First-principles data

| compound | system | theory | remark | transition-state energy relative to the adsorbed reactant [eV] |
|---|---|---|---|---|
| reaction Rh(C2H4)2(acac)* → Rh(C2H4)(acac)* + C2H4* on Rh(111) precovered with 23.5 B per nm² | 1.57 nm² cell, acac: acetylacetonate | r2SCAN+rVV10//rev-vdW-DF2 | the same calculation in rev-vdW-DF2 missed its lab check on clean surfaces' barriers; an adsorbed state may be short-lived; the layer has a lower arrangement that the search missed; the surface itself rearranges; the search may have missed a lower arrangement of the layer; the slab's lower magnetic state isn't used | 0.33 |